DFT results

Within PET-MAD-S 1.6 (machine-learned potential), RhPtZnSn in Pmmm, #47 is found to have a bulk modulus of 160 GPa.

CdIn$_{2}$GeSb$_{4}$ in I$\bar{4}$2m, #121 was studied in DFT-PBEsol, where its bulk modulus equals 45 GPa.